Calculated properties

Q: What does HSE06+D3(BJ) give for ordered Hf0.5Ti0.5Te2 (space group P2/m, monoclinic) (remark: doubtful: it includes the strain energy of another functional's geometry)?
A: The formation energy is -0.87 eV/atom.

Task: estimate the HSE06 result for Ba2CaPbSe4 (space group P2/m, monoclinic).
Answer: volume 32.0 Å³/atom

Task: estimate the PET-OMat-S (machine-learned potential) result for iridium-site iron in IrGe4 (space group P3_121, trigonal) (1 of 6 replaced).
Answer: substitution energy 0.91 eV

Task: estimate the PBEsol result for Ca3CuN2S (space group P4/mmm, tetragonal).
Answer: density of states within about 0.4 eV of the Fermi level 0.464 states/eV per atom, spin polarisation near the Fermi level -8.15 % and largest spin moment on one atom 0.083 μB

Q: What does PBEsol give for the (110) face of MgAuIn (space group F-43m, cubic) (t_film = 4.5 Å)?
A: The surface energy is 0.86 J/m2.

Q: What does LDA give for V6RhPt (space group Pm-3, cubic)?
A: The density of states within about 0.4 eV of the Fermi level is 1.155 states/eV per atom.

Q: What does PBEsol give for the (10-10) face of Rb2LiTiCl6 (space group P-3m1, trigonal) (t_film = 18.1 Å)?
A: The net magnetic moment is 0.10 μB/atom.

Task: estimate the PBEsol result for a neutral barium vacancy in BaZnGa2Al (space group I-4m2, tetragonal) (25-atom simulation cell).
Answer: density of states within about 0.4 eV of the Fermi level 0.383 states/eV per atom